Compound, Symmetry, System, Method, Remark, Result
tetragonal SrAl2PbO6, "P4/mmm, tetragonal", -, DFT-r2SCAN, -, density of states within about 0.2 eV of the Fermi level 0.507 states/eV per atom
trigonal InGa2N2As, "P3m1, trigonal", at 6 GPa, DFT-r2SCAN, -, density of states within about 0.2 eV of the Fermi level 0.146 states/eV per atom
HfPbCSn, P3m1, -, DFT-r2SCAN, -, density of states within about 0.2 eV of the Fermi level 0.611 states/eV per atom
trigonal GeV4C4Sn, "P3m1, trigonal", -, DFT-PBEsol, doubtful, density of states within about 0.2 eV of the Fermi level 0.462 states/eV per atom
hexagonal NbSeTe, "P-6m2, hexagonal", -, DFT (LDA), -, density of states within about 0.2 eV of the Fermi level 1.075 states/eV per atom
orthorhombic Ta2WMo2, "Fmmm, orthorhombic", +1.5% biaxial strain in the (001) plane, DFT-PBEsol, -, "density of states within about 0.2 eV of the Fermi level 0.555 states/eV per atom; energy relative to the unstrained cell 8.456 meV/atom; mean in-plane stress, positive in tension 5.525 GPa"
hexagonal Ti2Sn, "P63/mmc, hexagonal", -, DFT-PBE, doubtful, density of states within about 0.2 eV of the Fermi level 0.600 states/eV per atom
monoclinic AuAg, "Pm, monoclinic", -, DFT-PBEsol, -, density of states within about 0.2 eV of the Fermi level 0.258 states/eV per atom
TiMoAl4, F222, -, DFT (LDA), -, density of states within about 0.2 eV of the Fermi level 1.154 states/eV per atom; largest spin moment on one atom 0.000 μB
rhombohedral TiPtSi4, "R-3m, rhombohedral", -, LAK, -, density of states within about 0.2 eV of the Fermi level 0.339 states/eV per atom
cubic AgHgH3, "Pm-3m, cubic", on the lattice of NaHgH3, DFT-PBE, -, density of states within about 0.2 eV of the Fermi level 0.198 states/eV per atom
cubic Li2AuGe, "F-43m, cubic", -0.8% uniaxial strain along [001], rSCAN, -, density of states within about 0.2 eV of the Fermi level 0.247 states/eV per atom; mean Fermi velocity 10.06 10⁵ m/s